Simulation summary

formula  space group  system  functional  remark  result
RhSi  Pnma  isolated [100] nanowire with a diameter of 0.94 nm, made, 28 atoms/cell, cell formula Rh₁₄Si₁₄  r2SCAN  partly reconstructed from the ideal cut  average bond length change upon relaxation from the ideal cut -1.2 %; maximum transverse internuclear separation d_max in the wire 7.9 angstrom
amorphous In-Ga mixed oxide with a molar In-to-Ga ratio of 1:2  -  O atom (bonded to 2 In and 1 Ga at 1.84 to 2.30 Å), quenched structure 4, no defects  LAK on r²SCAN geometries  such values missed their lab check; a learned potential made the glass  C_Q(¹⁷O) -3.66 MHz
bare AlN(101̄0) surface  -  Hf atom (in C9H24HfN3; bonded to 3 N, and to 2 N of the surface) of reacted Hf(NEtMe)4 (split into C9H24HfN3 (on Al and N) and C3H8N (on Al)), areal coverage of 0.59 per square nanometer  r²SCAN+rVV10  other products may be lower  minimum bond distance r_min(Hf–N) 2.07 angstrom; largest bonded Hf–N distance 2.40 angstrom; length of the shortest bond from hafnium to surface nitrogen 2.14 angstrom; d_max(Hf–N_surf) 2.25 angstrom; height above the topmost non-hydrogen atom of the adsorbate-free surface 1.8 angstrom
amorphous In-Zn mixed oxide with a molar In-to-Zn ratio of 2:1  -  In atom (bonded to 5 O; 3.64 Å from the defect) at interstitial H (charge +1; as a hydroxyl; nearest metals Zn at 2.4 Å, In at 2.6 Å, Zn at 2.8 Å, In at 2.9 Å and In at 2.9 Å)  r2SCAN  not checked against measurements; a learned potential made the glass; without the cell's charged background, about 0.2 eV higher per unit of positive charge; with the core hole its sign may differ  ΔE_B(In 1s, initial state) with respect to the pristine-film In average 0.10 eV; In 1s binding energy shift without final-state effects, relative to the same atom in the absence of the defect 0.13 eV